| formula | system | theory | E_mix (reference: Sn2SSe and Pb2SSe sheets of the same type) [meV per atom] |
|---|---|---|---|
| SnPb3S2Se2 | 2D sheet | DFT-PBEsol | 4.154 |